At the LAK on r2SCAN geometries level, a Ga atom (bonded to 4 O; 3.08 Å from the defect) at an O vacancy holding one H (charge +1; as H on metal; the missing O was bonded to 1 In and 2 Zn; nearest metals Zn at 1.8 Å, In at 2.2 Å, Zn at 2.9 Å, Ga at 3.1 Å and Ga at 3.2 Å) in InGaZnO4 (amorphous, low density, 5.24 g/cm³) (remark: such values missed their lab check; a learned potential made the glass) shows a nuclear quadrupole coupling constant C_Q of ⁷¹Ga of 13.1 MHz.